First-principles data

Fe3MnPt3Ni (space group P2/m) by MACE-MPA-0 (machine-learned potential) (remark: without LO-TO splitting) -> highest optical phonon frequency at Γ 258 cm⁻¹
Ta2NbMoCo8 (space group P3m1), ε_[0001] = -0.8%, uniaxial by PET-OMat-S (machine-learned potential) -> energy difference ΔE with respect to the unstrained lattice 0.669 meV per atom, axial stress under uniaxial loading (tensile positive) -2.201 GPa